DFT results

RbCuTe [No. 187] | r2SCAN+SOC | spin splitting ΔEVB 0.00 meV | magnitude of the conduction-band spin splitting 0.00 meV
rhombohedral CrI₃ | r2SCAN+U+rVV10 shifted to the HSE06 gap | calculated absorption threshold measured from the band-gap energy 0.22 eV | absorption threshold for vertical transitions at α = 10 μm⁻¹ 2.22 eV | linear absorption coefficient (direct transitions, 589 nm) 5.3 per μm | ideal PCE at 0.5 μm absorber thickness (direct transitions only) 19.7 %
Ca₂Mg₂Bi₃ [No. 12] | r2SCAN+rVV10 shifted to the HSE06 gap | calculated absorption threshold measured from the band-gap energy 0.29 eV | absorption threshold for vertical transitions at α = 10 μm⁻¹ 1.48 eV | linear absorption coefficient (direct transitions, 589 nm) 18 per μm | ideal PCE at 0.5 μm absorber thickness (direct transitions only) 13.2 %
LaPt₂Al₅ [No. 71] | r2SCAN | 11 component of the elastic stiffness tensor in Voigt notation 189 GPa | 12 component of the elastic stiffness tensor in Voigt notation 78.2 GPa | 13 component of the elastic stiffness tensor in Voigt notation 50.6 GPa | 22 component of the elastic stiffness tensor in Voigt notation 190 GPa | 23 component of the elastic stiffness tensor in Voigt notation 79.8 GPa | 33 component of the elastic stiffness tensor in Voigt notation 179 GPa
Cu₂Au₂Ga [No. 36] | r2SCAN | Cu 3d PDOS at EF (states/eV/Cu atom) 0.098 | Au 5d PDOS at EF (states/eV/Au atom) 0.094 | Ga 4s PDOS at EF (states/eV/Ga atom) 0.084 | Ga 4p PDOS at EF (states/eV/Ga atom) 0.48
CaPdZnSi2 [I-4m2] | r2SCAN | R at λ = 450 nm 42 % | R at λ = 550 nm 38 % | R at λ = 633 nm 38 % | R at λ = 650 nm 37 %
Cs₃SnTe₃ [No. 15] | r2SCAN+rVV10 | average volume of cesium atoms by Bader partitioning 41.3 Å3 | average volume of tin atoms by Bader partitioning 27.1 Å3 | average volume of tellurium atoms by Bader partitioning 55.9 Å3
ordered Mg₀.₆₂₅Zn₀.₃₇₅ [No. 140] | r2SCAN | free-carrier plasma frequency 5.81 eV | RMS Fermi velocity 8.35 ×10⁵ m/s | interconnect figure of merit ρλ 13.0 ×10⁻¹⁶ Ω m² | minimum unscreened plasma frequency 5.80 eV | ωp,max 5.82 eV | product of bulk resistivity and mean free path (ρ0λ) along the optimal axis 12.9 ×10⁻¹⁶ Ω m²
LaNiP [No. 187] | r2SCAN | calculated band gap 0.00 eV
Rb2NaEuF6 [I4/m] | r2SCAN | volume per atom 17.7 Å^3/atom
TlSrCrF₆ [No. 74] | r2SCAN+U shifted to the HSE06 gap | long-wavelength index of refraction 1.59 | high-frequency relative permittivity 2.52 | optical constant n at 589 nm 1.60 | static electronic birefringence 0.028 | birefringence Δn at 589 nm 0.029 | Abbe number Vd 52
CdZnO2 [Pna21] | HSE06 | calculated band gap 1.60 eV
BaRhAl₄ [No. 51] | r2SCAN | Ba 5d PDOS at EF (states/eV/Ba atom) 0.40 | Rh 4d PDOS at EF (states/eV/Rh atom) 0.26 | Al 3p PDOS at EF (states/eV/Al atom) 0.27
Pd₁₂Ga₃Sn [No. 123] | r2SCAN | free-carrier plasma frequency 3.93 eV | RMS Fermi velocity 3.55 ×10⁵ m/s | interconnect figure of merit ρλ 13.2 ×10⁻¹⁶ Ω m² | minimum unscreened plasma frequency 3.52 eV | ωp,max 4.12 eV | product of bulk resistivity and mean free path (ρ0λ) along the optimal axis 11.9 ×10⁻¹⁶ Ω m²
NaLi₂Sb₃S₆ [No. 12] | r2SCAN | average Bader charge of Na 0.86 e | average Bader charge of Li 0.91 e | average Bader charge of Sb 1.29 e | average Bader charge of S -1.09 e
Tl₆TaVS₈ [No. 215] | r2SCAN+rVV10 shifted to the HSE06 gap | absorption threshold for vertical transitions at α = 10 μm⁻¹ 3.12 eV | linear absorption coefficient (direct transitions, 589 nm) 0.00 per μm | ideal PCE at 0.5 μm absorber thickness (direct transitions only) 7.4 %